Calculated properties

crystal, symmetry, functional, result
CrAsS, Pca21, DFT-r2SCAN, Cr magnetic moment 2.85 μB; As magnetic moment -0.11 μB; S magnetic moment -0.06 μB
Pd4AuSe8, F-43m, DFT-r2SCAN, avg. Bader charge (Pd) 0.32 e; avg. Bader charge (Au) 0.05 e; avg. Bader charge (Se) -0.17 e
IrMgScZr, F-43m, DFT-r2SCAN, atomic volume 18.8 A^3/atom
Al2Cu2Y, I4/mmm, DFT-r2SCAN, width of the hyperbolic frequency range 0.00 eV; mean interband ε″ (800–2500 nm) 27
Ag6Mg5, Immm, DFT-r2SCAN, color coordinate L* 93; CIELAB red-green coordinate a* -1; yellowness (b*) 0.00; C* (CIELAB color) 1
Ag3ZnSn, P21/m, DFT-r2SCAN, Sn 5p PDOS per atom integrated over occupied states 3.1; band center ε_5p − EF of occupied Sn states -2.91 eV
CuLa2Ru2, Immm, DFT-r2SCAN, unscreened plasma frequency 3.67 eV; rms band velocity at the Fermi level 4.54 ×10⁵ m/s; resistivity–mean free path product (ρλ) 17.9 ×10⁻¹⁶ Ω m²; min. plasma freq. 2.91 eV; maximum plasma frequency 4.64 eV; resistivity–mean free path product along the best axis 11.9 ×10⁻¹⁶ Ω m²
ZnBeSe2, P3m1, DFT-r2SCAN, Zn 3d PDOS per atom integrated over occupied states 10; barycentre of the filled part of the Zn 3d band referenced to the valence band edge Ev -6.60 eV; Se 4p PDOS per atom integrated over occupied states 4.8; barycentre of the filled part of the Se 4p band referenced to the valence band edge Ev -2.86 eV
Ba2K2NpO6, C2/m, DFT-r2SCAN, effective electron mass at 8° to the a* axis 9.3 m₀; effective electron mass in the b direction 12 m₀; me* at 8° from c 13 m₀
HO5STl, P1, r2SCAN + spin-orbit coupling, r2SCAN gap with SOC 2.05 eV
CoFe2, I4/mmm, DFT-r2SCAN, Fe–Co nearest-neighbor distance 2.45 angstrom
Au2Ca2La, P21/m, DFT-r2SCAN, small-sphere absorption in water over the 400–700 nm range 37 μm²/μm³; small-sphere absorption in water over the 700–1350 nm range 6.0 μm²/μm³
Nb5Ru2V, I4/mmm, DFT-r2SCAN, small-sphere absorption in water over the 400–700 nm range 9.7 μm²/μm³; small-sphere absorption in water over the 700–1350 nm range 3.0 μm²/μm³
FeO6PbPu, P-31c, DFT-HSE06, calculated bandgap 2.06 eV
Cs4RbK3Cl8, R-3m, r2SCAN+rVV10 shifted to the HSE06 gap, long-wavelength refractive index 1.57; clamped-ion dielectric permittivity ε(∞) 2.46; index of refraction n for 589 nm light 1.59; long-wavelength birefringence 0.002; birefringence (λ = 589 nm) 0.003; Vd 49
Ca3Pd2Zn4, C2/m, DFT-r2SCAN, Re εr at 633 nm wavelength -12; imaginary dielectric function ε2(633 nm) 12
Cr2HfLi3S6, C2/m, DFT-r2SCAN, unscreened plasma frequency 1.16 eV; rms band velocity at the Fermi level 1.38 ×10⁵ m/s; resistivity–mean free path product (ρλ) 54.7 ×10⁻¹⁶ Ω m²; min. plasma freq. 0.70 eV; maximum plasma frequency 1.36 eV; resistivity–mean free path product along the best axis 42.2 ×10⁻¹⁶ Ω m²
Fe15Pd, Pm-3m, DFT-r2SCAN, enthalpy of formation -0.02 eV atom⁻¹
Ca(HSeO3)2·H2O, P-1, DFT-r2SCAN, effective mass of electrons at an angle of 22° to [11−1] 1.2 m₀; effective mass of electrons at an angle of 14° to [011] 1.4 m₀; effective mass of electrons at an angle of 13° to [1−11] 5.4 m₀
Cu4CoBr6F, Cm, r2SCAN+U, magnetization 0.080 T; spin polarisation at the Fermi level 100 %
Ni3Zn, Pm-3m, DFT-r2SCAN, reflectance at a wavelength of 450 nm 61 %; reflectance at a wavelength of 550 nm 68 %; reflectance at a wavelength of 633 nm 67 %; reflectance at a wavelength of 650 nm 67 %
RhTe2Zr, P21/c, r2SCAN+rVV10, unscreened plasma frequency 1.73 eV; rms band velocity at the Fermi level 2.07 ×10⁵ m/s; resistivity–mean free path product (ρλ) 36.3 ×10⁻¹⁶ Ω m²; min. plasma freq. 1.29 eV; maximum plasma frequency 1.97 eV; resistivity–mean free path product along the best axis 28.8 ×10⁻¹⁶ Ω m²
C15H16N4O, P-1, DFT-HSE06, calculated lowest direct bandgap 4.06 eV; calculated band gap with SOC 4.06 eV
NpRh3Zn2, P-3m1, DFT-r2SCAN, small-sphere absorption in water over the 400–700 nm range 12 μm²/μm³; small-sphere absorption in water over the 700–1350 nm range 4.6 μm²/μm³